Calculated properties

Calculations on ScSnNbO6 [P42nm, #102] with DFT (r2SCAN) yield a Nb–O nearest-neighbor distance of 1.96 Å, a Sn–O nearest-neighbor distance of 2.06 Å and a Sc–O nearest-neighbor distance of 2.10 Å. With DFT (r2SCAN), we obtain for scandium digermanide [Cmcm, #63] a phonon energy at which the cumulative resistivity at 77 K reaches 50% of its total of 15 meV.